DFT results

PaCsO3 in Pm-3m, cubic / r²SCAN / mean linear thermal expansion at 300 K in the full quasi-harmonic approximation by r2SCAN 9.7 10⁻⁶/K / share of the positive part of the expansion at 300 K that modes with a negative Grüneisen parameter cancel, by r2SCAN 5 %
Ca2PtCuAs2 in P-6m2 / HSE06 / volume 21.0 Å³ per atom
AuAc2Rb3S4 in P2_1/m, monoclinic / r²SCAN / magnetic moment 0.00 μB per atom
Cs3KTe2O6(01-11) in P-3, trigonal, against: Si / r2SCAN+rVV10 (remark: about 0.6 eV more on a face of like energy) / semilocal ionisation energy 4.33 eV / semilocal electron affinity 0.48 eV
AgYBaS3 in Cmcm, orthorhombic / HSE06 / computed band gap 2.51 eV
BaPd7ClF15 in R3 / r2SCAN0 (remark: the magnetic order is undecided) / largest atomic moment 1.54 μB / magnetisation 0.07 T / lead of parallel spins over the best other order -35 meV per magnetic atom
CaCu9In2 in P4/mbm / r²SCAN / formation energy -0.12 eV per atom
ZnSi2CN2 in P6_3mc, hexagonal / a fit to the RPA's screening (on r2SCAN's bands) / inverse range of the screening 1.44 Å⁻¹
YTm2SiO5N in Cmc2_1, orthorhombic / HSE06 (remark: 4f levels left out) / computed band gap 5.08 eV
SnCdAg2Se2S2(0 1 1) in Pm, monoclinic / r2SCAN+rVV10 / surface energy 0.47 J/m²
ScZrSi3Cl in Cmcm / r²SCAN / bulk modulus 55 GPa
BiFe(BO3)2 in R-3 / r2SCAN+U / computed band gap 2.28 eV
CuBe2GaTe4 in I-42m, Cu vacancy / a hydrogen-like model (on r2SCAN's band mass) (remark: a hydrogen-like estimate) / defect's acceptor level, above the valence-band top 0.05 eV / defect's deepest level, from the nearer band edge 0.05 eV
In7Ni9Rb2 in P-3m1, trigonal / r2SCAN+rVV10 / density 7.17 g/cm³ / energy above competing phases 46 meV/atom / cohesive energy 3.70 eV/atom / states at Fermi level 0.53 per eV per atom
CdMgSrP2 in P2_1/c, monoclinic / PBEsol / density 4.16 g/cm³ / energy above competing phases -10 meV/atom
ThGe2(0 2 1) in Cmcm, orthorhombic / r²SCAN / adsorption energy of whole H2 in r2SCAN -0.15 eV
AlMgCuO3 in R3m, rhombohedral / r²SCAN / formation energy -2.40 eV per atom
MoTeSe in P-6m2, hexagonal / HSE06 / computed least direct gap 0.79 eV / computed band gap with spin-orbit coupling 0.60 eV
In5Gd3(1 1 2) in Cmcm, orthorhombic / r²SCAN / work function 3.90 eV
La2Si in I4/mcm, (112) surface / r²SCAN / surface energy 0.81 J/m²
Pd3LaS4(2 2 1) in Pm-3n, cubic / LDA / surface energy 1.04 J/m²
OsCr7Pb8O32 in P1, triclinic / r²SCAN / formation energy -1.68 eV per atom
PtNb(1 0 1) in P4/mmm, tetragonal / r²SCAN / surface energy 2.27 J/m²
Cu2LiSe2 in P-42_1m, tetragonal / r²SCAN / magnetic moment 0.00 μB per atom